{"compound": "MgZr2Se4", "space_group": "P2/m", "method": "r2SCAN", "elastic tensor component C44 [GPa]": 35.6, "elastic tensor component C55 [GPa]": 39.4, "elastic tensor component C66 [GPa]": 44.3, "elastic tensor component C15 [GPa]": -4.4, "elastic tensor component C25 [GPa]": 5.6, "elastic tensor component C35 [GPa]": 3.1}
{"compound": "NaSi", "space_group": "C2/c", "method": "r2SCAN", "elastic tensor component C44 [GPa]": 15.9, "elastic tensor component C55 [GPa]": 17.7, "elastic tensor component C66 [GPa]": 9.4, "elastic tensor component C15 [GPa]": 9.5, "elastic tensor component C25 [GPa]": 7.1, "elastic tensor component C35 [GPa]": -1.1}
{"compound": "orthorhombic Sc₆ZrAl", "space_group": "Cmmm, No. 65", "method": "r2SCAN", "elastic tensor component C44 [GPa]": 26.5, "elastic tensor component C55 [GPa]": 61.5, "elastic tensor component C66 [GPa]": 35.9}
{"compound": "triclinic Ag₃Mg₄Mo₆O₂₄", "space_group": "P1̄, No. 2", "method": "r2SCAN", "elastic tensor component C44 [GPa]": 30.3, "elastic tensor component C55 [GPa]": 24.3, "elastic tensor component C66 [GPa]": 22.0, "elastic tensor component C14 [GPa]": -7.3, "elastic tensor component C15 [GPa]": -4.6, "elastic tensor component C16 [GPa]": -7.4}
{"compound": "monoclinic Co₄InO₈", "space_group": "C2/m, No. 12", "method": "r²SCAN+U", "elastic tensor component C46 [GPa]": -1.6}
{"compound": "monoclinic Ca₂B₂O₅ (calcium pyroborate)", "space_group": "P2₁/c, No. 14", "method": "r2SCAN", "elastic tensor component C11 [GPa]": 124, "elastic tensor component C12 [GPa]": 67.0, "elastic tensor component C13 [GPa]": 73.3, "elastic tensor component C22 [GPa]": 209, "elastic tensor component C23 [GPa]": 53.7, "elastic tensor component C33 [GPa]": 167}
{"compound": "CaAg4Al8Si", "space_group": "P4mm", "method": "r2SCAN", "elastic tensor component C11 [GPa]": 129, "elastic tensor component C12 [GPa]": 53.2, "elastic tensor component C13 [GPa]": 72.6, "elastic tensor component C33 [GPa]": 125, "elastic tensor component C44 [GPa]": 47.1, "elastic tensor component C66 [GPa]": 29.5}
{"compound": "orthorhombic LaPd₄Pt", "space_group": "Cmmm, No. 65", "method": "r2SCAN", "elastic tensor component C11 [GPa]": 208, "elastic tensor component C12 [GPa]": 124, "elastic tensor component C13 [GPa]": 102, "elastic tensor component C22 [GPa]": 227, "elastic tensor component C23 [GPa]": 108, "elastic tensor component C33 [GPa]": 249}
{"compound": "rhombohedral SrCu₃Se₃", "space_group": "R3̄, No. 148", "method": "r2SCAN", "elastic tensor component C15 [GPa]": -7.7}
{"compound": "orthorhombic Y₄RhSn₈", "space_group": "Pmm2, No. 25", "method": "r2SCAN", "elastic tensor component C44 [GPa]": 33.3, "elastic tensor component C55 [GPa]": 33.9, "elastic tensor component C66 [GPa]": 50.9}
{"compound": "orthorhombic YPd₂Ge", "space_group": "Pnma, No. 62", "method": "r2SCAN", "elastic tensor component C11 [GPa]": 174, "elastic tensor component C12 [GPa]": 103, "elastic tensor component C13 [GPa]": 101, "elastic tensor component C22 [GPa]": 216, "elastic tensor component C23 [GPa]": 90.8, "elastic tensor component C33 [GPa]": 171}
{"compound": "monoclinic MnP₄O₁₂", "space_group": "P2₁, No. 4", "method": "r²SCAN+U", "elastic tensor component C46 [GPa]": -3.5}